Simulation summary

Calculations on In2GaAsSb2 (I-4m2) with PET-OMat-S (machine-learned potential) yield a lowest q = 0 optical phonon frequency ν_opt (minus sign if imaginary) of 43.42 cm⁻¹. Calculations on TaNaAs2 (#166) with SevenNet-l3i5 (machine-learned potential) yield a lowest q = 0 optical phonon frequency ν_opt (minus sign if imaginary) of 89.75 cm⁻¹. With PBEsol, we obtain for rosiaite-type strontium metaantimonate a lowest q = 0 optical phonon frequency ν_opt (minus sign if imaginary) of 125.1 cm⁻¹, a lattice thermal conductivity at 300 K, averaged over x, y and z of 8.796 W m⁻¹ K⁻¹, a 300 K lattice thermal conductivity (LTC) transverse to the c axis of 11.07 W m⁻¹ K⁻¹, a lattice thermal conductivity parallel to c (300 K) of 4.253 W m⁻¹ K⁻¹ and a κl,avg (300 K, no isotope scattering) of 8.844 W m⁻¹ K⁻¹. With r²SCAN, we obtain for purple plague (AuAl2) (Fm-3m) (+1.6% biaxial strain in the (110) plane) a lowest q = 0 optical phonon frequency ν_opt (minus sign if imaginary) of 218.4 cm⁻¹, a λ of 0.361 and an electronic mean free path at T = 300 K of 17.77 nm.